First-principles data

crystal & space group & theory & average partial charge on lanthanum by Bader partitioning [e] & average partial charge on titanium by Bader partitioning [e] & average partial charge on iridium by Bader partitioning [e] \\
\hline
Ir$_2$Ti$_2$La & I4/mmm, tetragonal & DFT (r2SCAN) & 1.49 & 1.34 & -2.09 \\